Within r2SCAN meta-GGA, TiGe in Cmcm is found to have a reflectance (450 nm) of 40 %, a reflectance (550 nm) of 46 %, a reflectance (633 nm) of 53 % and a reflectance (650 nm) of 54 %.

ScY₂Ca in P4/mmm was studied in r2SCAN meta-GGA, where its nearest neighbours (Y–Sc) equals 3.33 Å and its nearest neighbours (Ca–Ca) equals 3.71 Å.